Crystal, Symmetry, Case, Theory, Remark, Result
orthorhombic Rh₂Y₂Zn(010) slab, Immm, 11.6 Å film, optB86b-vdW, -, mean density of states in a window of roughly ±0.2 eV centred on EF 0.574 states/eV per atom
orthorhombic CoMn, Pmma, -, r²SCAN+SOC, -, mean density of states in a window of roughly ±0.2 eV centred on EF 0.847 states/eV per atom
tetragonal Au₃BiMg₂(101) slab, P4/mmm, 6.3 Å film, PBEsol, doubtful, mean density of states in a window of roughly ±0.2 eV centred on EF 0.406 states/eV per atom
orthorhombic HfSi₄Ti(100) slab, Pmma, 9.0 Å film, r2SCAN, -, mean density of states in a window of roughly ±0.2 eV centred on EF 0.343 states/eV per atom
hexagonal TaZn₃(0001) slab, P6₃/mmc, 6.7 Å film, optB86b-vdW, -, mean density of states in a window of roughly ±0.2 eV centred on EF 0.966 states/eV per atom
hexagonal PtSbSr(112̄0) slab, P6̄m2, 11.3 Å film, PBEsol, -, mean density of states in a window of roughly ±0.2 eV centred on EF 0.500 states/eV per atom
rhombohedral Al₃Pd₄Ti(112̄0) slab, R3̄m, 4.3 Å film, WC, -, mean density of states in a window of roughly ±0.2 eV centred on EF 0.741 states/eV per atom
orthorhombic InNi₂Sn₂(100) slab, Pmmn, 4.4 Å film, r²SCAN+rVV10, -, mean density of states in a window of roughly ±0.2 eV centred on EF 0.619 states/eV per atom
hexagonal Ge₆Ni₆Y(101̄1) slab, P6/mmm, 11.5 Å film, HSE06, -, mean density of states in a window of roughly ±0.2 eV centred on EF 0.356 states/eV per atom
monoclinic Co₂Ni₃Pd(100) slab, C2/m, 8.2 Å film, HSE06, -, mean density of states in a window of roughly ±0.2 eV centred on EF 0.228 states/eV per atom; spin polarization ratio near the Fermi energy -16.56 %; maximum spin magnetic moment on a single atom 2.244 μB
orthorhombic TaSe₂ (tantalum(IV) selenide), Cmce, "sheet, 1 layer", TM, -, mean density of states in a window of roughly ±0.2 eV centred on EF 0.832 states/eV per atom
rhombohedral Mo₂Ta₂W₃(0001) slab, R3̄m, 12.9 Å film, LDA, -, mean density of states in a window of roughly ±0.2 eV centred on EF 0.846 states/eV per atom
Co2Pt, C2/m, -, HSE06, -, mean density of states in a window of roughly ±0.2 eV centred on EF 0.341 states/eV per atom; spin polarization ratio near the Fermi energy -46.96 %; maximum spin magnetic moment on a single atom 2.381 μB
Ca₃In₂Mg₂, -, "(001) film, about 10 Å thick (on the ordered crystal's own axes), with Ba for the outermost Ca", vdW-DF2, -, mean density of states in a window of roughly ±0.2 eV centred on EF 0.757 states/eV per atom
hexagonal IrRu₅(101̄0) slab, P6̄2m, 12.1 Å film, HSE06, -, mean density of states in a window of roughly ±0.2 eV centred on EF 0.945 states/eV per atom
monoclinic Pt₅Ta(100) slab, C2/m, 12.6 Å film, HSE06, -, mean density of states in a window of roughly ±0.2 eV centred on EF 0.526 states/eV per atom